HgAu2GeSeS3 (Cm) / the study of doping limits (r²SCAN, against HSE06's band edges) / n-type dopability limit below the conduction-band minimum (CBM): 1.13 eV
KNa2Sb (Fm-3m) / the study of doping limits (r²SCAN+rVV10, against HSE06's band edges) / n-type dopability limit below the conduction-band minimum (CBM): 0.41 eV / p-type doping limit above the VBM: -0.59 eV
CuK₂NbSe₄ (Fddd) / the study of doping limits (r²SCAN+rVV10, against HSE06's band edges) / n-type dopability limit below the conduction-band minimum (CBM): 0.34 eV / p-type doping limit above the VBM: -0.22 eV / lower of the two doping limits, each measured into the gap from its band edge: -0.22 eV
CuNaTe (P6₃/mmc) / the study of doping limits (r²SCAN, against HSE06's band edges) / n-type dopability limit below the conduction-band minimum (CBM): 1.41 eV / p-type doping limit above the VBM: -0.99 eV
InAlTe3 (Cc) / the study of doping limits (r²SCAN, against HSE06's band edges) / n-type dopability limit below the conduction-band minimum (CBM): 0.07 eV
Ge2Sb2Se5 (P-3m1) / the study of doping limits (r²SCAN+rVV10, against HSE06's band edges) / n-type dopability limit below the conduction-band minimum (CBM): 0.53 eV / p-type doping limit above the VBM: 0.04 eV
zinc-blende boron phosphide / the study of doping limits (r²SCAN, against HSE06's band edges) / n-type dopability limit below the conduction-band minimum (CBM): -1.01 eV / p-type doping limit above the VBM: -0.94 eV
Cd₃STe₂ (Cc) / the study of doping limits (r²SCAN+rVV10, against HSE06's band edges) / n-type dopability limit below the conduction-band minimum (CBM): -0.49 eV / p-type doping limit above the VBM: -0.18 eV
Sb16Se21S3 (P-1) / the study of doping limits (r²SCAN+rVV10, against HSE06's band edges) / n-type dopability limit below the conduction-band minimum (CBM): 0.34 eV / p-type doping limit above the VBM: 0.10 eV
F₂O₁₂Sr₃Ta₄ (R3̄m) / the study of doping limits (r²SCAN, against HSE06's band edges) / n-type dopability limit below the conduction-band minimum (CBM): 0.30 eV / p-type doping limit above the VBM: 2.36 eV
magnesium cyanamide (MgCN₂) (R3̄m) / the study of doping limits (r²SCAN, against HSE06's band edges) / n-type dopability limit below the conduction-band minimum (CBM): 0.84 eV / p-type doping limit above the VBM: 1.18 eV / larger of the n-type and p-type doping limits: 1.18 eV
AuCaO₂ (C2/m) / the study of doping limits (r²SCAN, against HSE06's band edges) / n-type dopability limit below the conduction-band minimum (CBM): 0.98 eV / p-type doping limit above the VBM: 1.24 eV